Computed values

| crystal | system | theory | remark | result |
|---|---|---|---|---|
| amorphous In-Ga oxide (In:Ga = 1:5) | O atom (neighbours Ga at 1.88 Å (which has 4 O), Ga at 2.04 Å (4 O), Ga at 2.04 Å (4 O), In at 2.19 Å (6 O); 2.34 Å from the defect) at interstitial H (charge -1; as H on metal; nearest metals Ga at 1.6 Å, Ga at 1.9 Å, Ga at 2.6 Å, Ga at 2.9 Å and Ga at 3.0 Å) | HSE06 on r²SCAN geometries | such values missed their lab check; a learned potential made the glass; usually not the lowest form at this charge; the sign means little, as η is near 1 | C_Q(¹⁷O) -2.36 MHz; quadrupole asymmetry parameter η 0.94 |
| amorphous ternary oxide containing indium and gallium in a mole ratio of 1 to 2 | O atom (bonded to 1 In and 2 Ga; 2.55 Å from the defect) at interstitial H (charge +1; as a hydroxyl; nearest metals Ga at 2.2 Å, Ga at 2.4 Å, Ga at 2.7 Å, Ga at 2.7 Å and Ga at 2.8 Å) | DFT (r2SCAN) | such values missed their lab check; a learned potential made the glass; includes a lasting rearrangement of the glass | C_Q(¹⁷O) 5.25 MHz; quadrupole asymmetry parameter η 0.54 |
| amorphous In-Ga-Zn oxide (In:Ga:Zn = 10:1:1) | O atom (bonded to 3 In and 1 Zn; 3.74 Å from the defect) at an O vacancy holding two H (charge 0; as two H on metals; the missing O was bonded to 2 In and 1 Ga; nearest metals In at 1.8 Å, In at 2.1 Å, Ga at 2.9 Å, In at 3.2 Å and In at 3.5 Å) | LAK on r²SCAN geometries | such values missed their lab check; a learned potential made the glass | C_Q(¹⁷O) 2.30 MHz |
| amorphous ternary oxide containing gallium and zinc in a mole ratio of 5 to 1 | O atom (bonded to 2 Ga and 1 Zn; 2.97 Å from the defect) at an O vacancy with one H 2.8 Å away (charge -1; as H on metal; the missing O was bonded to 3 Ga; the metals nearest to the vacant site are Ga at 1.5 Å, Ga at 1.6 Å, Ga at 2.3 Å, Ga at 2.9 Å and Ga at 3.1 Å) | DFT (r2SCAN) | such values missed their lab check; a learned potential made the glass; metals trap two of the electrons | C_Q(¹⁷O) 6.33 MHz; quadrupole asymmetry parameter η 0.54 |
| amorphous ternary oxide containing indium and zinc in a mole ratio of 5 to 1 | O atom (bonded to 3 In and 1 Zn at 1.97 to 2.30 Å), pristine, quenched model 5 | r²SCAN with semicore states | such values missed their lab check; a learned potential made the glass | C_Q(¹⁷O) -2.02 MHz |
| amorphous ternary oxide containing indium and zinc in a mole ratio of 2 to 1 | O atom (bonded to 2 In and 2 Zn at 2.00 to 2.19 Å), pristine, quenched model 4 | r²SCAN with semicore states | such values missed their lab check; a learned potential made the glass; the sign means little, as η is near 1 | C_Q(¹⁷O) -2.36 MHz |
| amorphous phase of In-Ga-Zn-O with 2:1:3 cation stoichiometry | O atom (bonded to 1 In and 2 Zn at 1.87 to 2.05 Å), pristine, quenched model 7 | r²SCAN with semicore states | such values missed their lab check; a learned potential made the glass | C_Q(¹⁷O) 5.57 MHz |
| amorphous Ga-Zn oxide (Ga:Zn = 1:5) | O atom (bonded to 4 Zn; 3.46 Å from the defect) at an O vacancy (charge +2; the missing O was bonded to 4 Zn; nearest metals Zn at 1.6 Å, Zn at 1.9 Å, Zn at 2.2 Å, Zn at 2.5 Å and Zn at 3.1 Å) | LAK on r²SCAN geometries | such values missed their lab check; a learned potential made the glass; includes a lasting rearrangement of the glass | C_Q(¹⁷O) -2.05 MHz |
| amorphous phase of In-Ga-Zn-O with 2:3:1 cation stoichiometry | O atom (bonded to 1 In, 1 Ga and 1 Zn at 1.84 to 2.13 Å), pristine, quenched model 3 | r²SCAN with semicore states | such values missed their lab check; a learned potential made the glass | C_Q(¹⁷O) -3.62 MHz |
| amorphous ternary oxide containing gallium and zinc in a mole ratio of 2 to 1 | O atom (bonded to 2 Ga and 1 Zn; 2.90 Å from the defect) at an O vacancy holding one H (charge +1; as H on metal; the missing O was bonded to 3 Ga; nearest metals Ga at 1.6 Å, Ga at 2.2 Å, Ga at 2.7 Å, Zn at 3.2 Å and Ga at 3.5 Å) | HSE06 on r²SCAN geometries | such values missed their lab check; a learned potential made the glass | C_Q(¹⁷O) 4.64 MHz |
| low-density amorphous InGaZnO4 (4.75 g/cm³) | O atom (bonded to 3 In and 1 Ga; 3.98 Å from the defect) at an O vacancy (charge +2; the missing O was bonded to 3 In and 1 Ga; nearest metals In at 2.0 Å, In at 2.2 Å, Ga at 2.4 Å, In at 2.8 Å and Zn at 3.6 Å) | HSE06 on r²SCAN geometries | such values missed their lab check; a learned potential made the glass; includes a lasting rearrangement of the glass | C_Q(¹⁷O) 4.04 MHz |
| amorphous ternary oxide containing gallium and zinc in a mole ratio of 1 to 2 | O atom (bonded to 2 Ga and 2 Zn at 1.92 to 2.04 Å), pristine, quenched model 6 | LAK on r²SCAN geometries | such values missed their lab check; a learned potential made the glass | C_Q(¹⁷O) 1.56 MHz |
| amorphous In-Ga oxide (In:Ga = 2:1) | O atom (bonded to 1 In and 2 Ga; 2.93 Å from the defect) at interstitial H (charge +1; as a hydroxyl; nearest metals Ga at 2.4 Å, Ga at 2.4 Å, Ga at 2.4 Å, In at 2.8 Å and In at 2.9 Å) | HSE06 on r²SCAN geometries | such values missed their lab check; a learned potential made the glass | C_Q(¹⁷O) 4.69 MHz |
| amorphous phase of In-Ga-Zn-O with 3:2:1 cation stoichiometry | O atom (bonded to 1 In, 1 Ga and 1 Zn at 1.84 to 2.13 Å), pristine, quenched model 5 | r²SCAN with semicore states | such values missed their lab check; a learned potential made the glass | C_Q(¹⁷O) -4.54 MHz |
| amorphous ternary oxide containing gallium and zinc in a mole ratio of 1 to 1 | O atom (bonded to 2 Ga and 1 Zn at 1.87 to 2.02 Å), pristine, quenched model 6 | LAK on r²SCAN geometries | such values missed their lab check; a learned potential made the glass | C_Q(¹⁷O) 5.22 MHz |
| amorphous ternary oxide containing indium and zinc in a mole ratio of 1 to 2 | O atom (bonded to 1 In and 3 Zn; 2.91 Å from the defect) at interstitial H (charge -1; as H on metal; nearest metals Zn at 1.8 Å, In at 1.9 Å, In at 2.3 Å, Zn at 2.8 Å and Zn at 3.2 Å) | LAK on r²SCAN geometries | such values missed their lab check; a learned potential made the glass; usually not the lowest form at this charge; includes a lasting rearrangement of the glass | C_Q(¹⁷O) -1.38 MHz |
| amorphous phase of In-Ga-Zn-O with 1:3:6 cation stoichiometry | O atom (bonded to 2 Ga and 2 Zn; 1.78 Å from the defect) at an O vacancy with one H 4.0 Å away (charge -1; as H on metal; the missing O was bonded to 2 Ga and 2 Zn; the metals nearest to the vacant site are Ga at 1.3 Å, Zn at 1.8 Å, Zn at 2.0 Å, Zn at 3.1 Å and Ga at 3.6 Å) | LAK on r²SCAN geometries | such values missed their lab check; a learned potential made the glass; metals trap two of the electrons, and in HSE06 such forms are almost never as stable as charge +1; includes a lasting rearrangement of the glass | C_Q(¹⁷O) 2.47 MHz |
| amorphous ternary oxide containing indium and gallium in a mole ratio of 1 to 1 | O atom (bonded to 3 Ga; 2.49 Å from the defect) at interstitial H (charge -1; as H on metal; nearest metals Ga at 1.7 Å, In at 1.9 Å, Ga at 2.9 Å, Ga at 3.0 Å and In at 3.5 Å) | HSE06 on r²SCAN geometries | such values missed their lab check; a learned potential made the glass; usually not the lowest form at this charge | C_Q(¹⁷O) 5.11 MHz |
| amorphous Ga2O3 (a-Ga2O3) | O atom (bonded to 3 Ga; 3.96 Å from the defect) at an O vacancy holding one H (charge +1; as H on metal; the missing O was bonded to 3 Ga; nearest metals Ga at 1.7 Å, Ga at 1.9 Å, Ga at 2.8 Å, Ga at 2.9 Å and Ga at 3.2 Å) | LAK on r²SCAN geometries | such values missed their lab check; a learned potential made the glass | C_Q(¹⁷O) 7.05 MHz |
| amorphous phase of In-Ga-Zn-O with 1:2:1 cation stoichiometry | O atom (bonded to 2 Ga; to 2 Ga and 1 Zn without the defect; 2.73 Å from the defect) at an O vacancy (charge +2; the missing O was bonded to 1 In, 1 Ga and 1 Zn; nearest metals In at 2.1 Å, Zn at 2.3 Å, Ga at 2.6 Å, Ga at 3.7 Å and Ga at 3.9 Å) | DFT (r2SCAN) | such values missed their lab check; a learned potential made the glass | C_Q(¹⁷O) -6.75 MHz; quadrupole asymmetry parameter η 0.20 |
| amorphous In2O3 (a-In2O3) | O atom (bonded to 3 In at 2.06 to 2.12 Å) (the higher in coupling of 2 such), pristine, quenched model 6 | LAK on r²SCAN geometries | such values missed their lab check; a learned potential made the glass | C_Q(¹⁷O) 5.42 MHz |
| amorphous phase of In-Ga-Zn-O with 2:1:2 cation stoichiometry | O atom (bonded to 2 In, 1 Ga and 1 Zn at 1.88 to 2.41 Å), pristine, quenched model 7 | r²SCAN with semicore states | such values missed their lab check; a learned potential made the glass | C_Q(¹⁷O) 2.79 MHz |
| amorphous phase of In-Ga-Zn-O with 4:1:1 cation stoichiometry | O atom (bonded to 4 In; to 3 In and 1 Ga without the defect; 2.52 Å from the defect) at interstitial H (charge -1; as H on metal; nearest metals Ga at 1.6 Å, In at 2.0 Å, In at 3.1 Å, In at 3.3 Å and In at 3.4 Å) | DFT (r2SCAN) | such values missed their lab check; a learned potential made the glass; usually not the lowest form at this charge; includes a lasting rearrangement of the glass | C_Q(¹⁷O) -1.47 MHz; quadrupole asymmetry parameter η 0.79 |
| amorphous phase of In-Ga-Zn-O with 1:4:1 cation stoichiometry | O atom (bonded to 2 In and 2 Ga; 3.71 Å from the defect) at interstitial H (charge -1; as H on metal; nearest metals In at 1.8 Å, In at 3.0 Å, Ga at 3.1 Å, Ga at 3.2 Å and Ga at 3.2 Å) | HSE06 on r²SCAN geometries | such values missed their lab check; a learned potential made the glass; usually not the lowest form at this charge; includes a lasting rearrangement of the glass | C_Q(¹⁷O) 3.25 MHz |
| amorphous phase of In-Ga-Zn-O with 5:1:3 cation stoichiometry | O atom (bonded to 3 In and 1 Ga at 2.00 to 2.25 Å), pristine, quenched model 6 | LAK on r²SCAN geometries | such values missed their lab check; a learned potential made the glass | C_Q(¹⁷O) 3.94 MHz |
| amorphous phase of In-Ga-Zn-O with 3:1:2 cation stoichiometry | O atom (bonded to 3 In and 1 Zn; 3.64 Å from the defect) at an O vacancy (charge +2; the missing O was bonded to 1 In, 1 Ga and 1 Zn; nearest metals Zn at 1.8 Å, Ga at 2.0 Å, In at 2.6 Å, In at 3.3 Å and In at 3.4 Å) | LAK on r²SCAN geometries | such values missed their lab check; a learned potential made the glass; the structure isn't a minimum in HSE06 | C_Q(¹⁷O) 1.49 MHz |
| amorphous phase of In-Ga-Zn-O with 1:1:2 cation stoichiometry | O atom (bonded to 1 Ga and 3 Zn; 3.73 Å from the defect) at an O vacancy with one H 4.8 Å away (charge -1; as H on metal; the missing O was bonded to 1 In and 2 Zn; the metals nearest to the vacant site are In at 1.4 Å, Zn at 2.0 Å, Zn at 2.5 Å, Zn at 3.1 Å and Zn at 3.3 Å) | DFT (r2SCAN) | such values missed their lab check; a learned potential made the glass; metals trap two of the electrons, and in HSE06 such forms are almost never as stable as charge +1 | C_Q(¹⁷O) -2.29 MHz; quadrupole asymmetry parameter η 0.81 |
| amorphous phase of In-Ga-Zn-O with 1:3:2 cation stoichiometry | O atom (bonded to 2 Ga and 2 Zn; 3.11 Å from the defect) at an O vacancy (charge 0; the missing O was bonded to 2 Ga and 1 Zn; nearest metals Ga at 1.5 Å, Ga at 1.6 Å, Zn at 1.9 Å, Ga at 3.5 Å and Zn at 3.5 Å) | HSE06 on r²SCAN geometries | such values missed their lab check; a learned potential made the glass | C_Q(¹⁷O) 3.20 MHz |
| amorphous ternary oxide containing indium and gallium in a mole ratio of 3 to 1 | O atom (bonded to 2 In and 1 Ga; 3.21 Å from the defect) at interstitial H (charge -1; as a hydroxyl; nearest metals Ga at 2.7 Å, Ga at 2.7 Å, In at 2.8 Å, In at 2.8 Å and Ga at 3.2 Å) | HSE06 on r²SCAN geometries | such values missed their lab check; a learned potential made the glass; metals trap two of the electrons, and in HSE06 such forms are almost never as stable as charge +1; includes a lasting rearrangement of the glass | C_Q(¹⁷O) 5.32 MHz |
| amorphous ternary oxide containing indium and zinc in a mole ratio of 1 to 1 | O atom (bonded to 4 In; 2.93 Å from the defect) at interstitial H (charge -1; as H on metal; nearest metals In at 1.8 Å, In at 2.7 Å, Zn at 2.9 Å, In at 2.9 Å and Zn at 3.5 Å) | LAK on r²SCAN geometries | such values missed their lab check; a learned potential made the glass; the structure isn't a minimum in HSE06; usually not the lowest form at this charge | C_Q(¹⁷O) 1.57 MHz |
| amorphous phase of In-Ga-Zn-O with 1:1:4 cation stoichiometry | O atom (bonded to 4 Zn; 3.89 Å from the defect) at an O vacancy (charge +2; the missing O was bonded to 1 Ga and 2 Zn; nearest metals Zn at 2.1 Å, Zn at 2.3 Å, Ga at 2.9 Å, Zn at 3.1 Å and Zn at 3.2 Å) | DFT (r2SCAN) | such values missed their lab check; a learned potential made the glass; the sign means little, as η is near 1 | C_Q(¹⁷O) 2.35 MHz; quadrupole asymmetry parameter η 0.93 |